Simulation summary

Mg2Sn4CN (space group P-3m1) by PET-OMAD-S (machine-learned potential) -> lowest zone-center optical phonon frequency (negative if imaginary) -133.5 cm^-1
EuNi2Ga (space group P63/mmc, No. 194) by DFT (PBEsol) -> lowest zone-center optical phonon frequency (negative if imaginary) 50.14 cm^-1
ZrTaSiGe (space group Pmmm, No. 47) by MACE-MPA-0 (machine-learned potential) -> lowest zone-center optical phonon frequency (negative if imaginary) -65.79 cm^-1
Ba2ZnAsSb (space group Cmc21, No. 36) by PET-OMAD-S (machine-learned potential) -> lowest zone-center optical phonon frequency (negative if imaginary) 41.75 cm^-1